[r2SCAN meta-GGA] BiWO4F [C2/m]: principal component of the electric field gradient at the fluorine site = 7.81 ×10²¹ V/m², electric field gradient asymmetry η at the fluorine nucleus = 0.22